Simulation summary

[r2SCAN+rVV10] free-standing (100) slab of polar orthorhombic (Pca21) HfO₂ with 6 cation layers, polar axis c, 1×2 cell, bare, 1 Si for Hf per 51 Å² cell, dopants in the middle layers (remark: not checked against measurements; includes the doped film's leaving its phase): solution energy (taking up α-cristobalite and giving off monoclinic HfO2) = 0.226 eV per Si
[r2SCAN on r2SCAN+rVV10 geometries] isolated slab with 6 metal-atom layers built from bulk P21/c ZrO₂ in the (1̄11) orientation, p(2×1), clean surfaces, 1 Si on Zr sites per 89 Å², dopants in the top cation layer (remark: not checked against measurements): solution energy (taking up α-cristobalite and giving off monoclinic ZrO2) = 0.917 eV per Si, change on doping in the vacuum-level step (face near the dopants minus far face) = 0.40 eV